compound, space group, method, remark, result
TiSiO4, P63mc, DFT-PBEsol, doubtful, harmonic average of the effective mass of holes over crystal directions 1.781 m_0
triclinic MoWOsTe4, P-1, DFT-HSE06, -, harmonic average of the effective mass of holes over crystal directions 0.462 m_0; mixing enthalpy with respect to P-1 Mo2OsTe4 and P-1 W2OsTe4 -3.717 meV per atom